Q: What does r²SCAN+rVV10 give for one F guest atom on a free-standing graphene sheet with a one-ring, six-atom pore whose 6 pore-edge carbons each hold one H (remark: r2SCAN+rVV10 missed the one such barrier measured; the top is no saddle, but the path's highest minimum)?
A: The energy at the transition state for passing through, with respect to adsorption on the pristine sheet is -1.24 eV.